DFT results

La₂N₂S (C2/c) | phonons at Γ and the response to a field (r²SCAN+rVV10) | AMSET input static dielectric constant ε_0: 24.6 | effective polar-optical-phonon (POP) energy: 42 meV
C₅ScTa₅ (C2/m) | r²SCAN, from the optical spectrum | Drude plasma frequency: 3.57 eV
BeHgSe₂ (I4̄2d), temperature: 300 | r²SCAN | largest eigenvalue of κ_lat (r2SCAN, phonon BTE, T = 300 K): 1.60 W/m·K | average LTC at 300 K excluding isotope scattering, from r2SCAN Boltzmann transport calculations: 1.55 W/m·K | four-phonon scattering fraction for heat-carrying modes at 300 K from the Boltzmann transport equation with r2SCAN: 26.0 % | thermal-conductivity-weighted median phonon mean free path at 300 K from r2SCAN BTE calculations: 70.7 nm | phononic thermal conductivity κ_ph parallel to the crystallographic a axis at 300 K from the BTE at the r2SCAN level: 1.60 W/m·K | BTE-calculated b-direction phonon thermal conductivity κ_ph at 300 K in r2SCAN: 1.60 W/m·K
AlGeNd (I4₁md) | Boltzmann equation in r²SCAN (remark: without scattering by electrons; metallic, and in good metals electrons carry most of the heat; the lattice part leaves out scattering by electrons, so may be too high) | lattice thermal conductivity anisotropy ratio κ_max/κ_min at 300 K (BTE, r2SCAN): 1.10 | lattice thermal conductivity along the least conductive direction at 300 K (BTE, r2SCAN): 6.65 W/m·K | mean phonon thermal conductivity at 300 K calculated with the r2SCAN functional: 7.1 W/m·K
Br₇In₃Pb₂ (Cmc2₁), (100) face | r²SCAN | E_surf: 0.05 J/m^2
CoNbO₄ (C2/m), temperature: 300 | Boltzmann equation in the hybrid HSE06 | orientationally averaged κ_ph at T = 300 K from the BTE with HSE06 force constants: 28.12 W/m·K | smallest principal value of the HSE06 BTE lattice thermal conductivity tensor at 300 K: 23.67 W/m·K | ratio of maximum to minimum directional lattice thermal conductivity at 300 K from the Boltzmann transport equation with HSE06: 1.47 | avg. phonon linewidth/frequency (300 K, BTE, HSE06): 0.77 % | relative coherence contribution to the lattice thermal conductivity at 300 K (BTE, HSE06): 1.04 %
LiPdSn (P4/nmm) | r²SCAN+rVV10 | net transport spin polarization along the majority-spin direction: 0.00 % | root mean square Fermi velocity: 6.80 10⁵ m/s | lowest Drude plasma frequency in any crystal direction: 3.29 eV | resistivity–mean free path product: 11.5 10⁻¹⁶ Ω m² | resistivity × electron MFP, best axis: 9.0 10⁻¹⁶ Ω m² | resistivity × electron MFP, worst axis: 26.3 10⁻¹⁶ Ω m²
Nb₈O₁₄Sr (Pbam), (110) face | r²SCAN (remark: may be polar) | E_surf: 1.38 J/m^2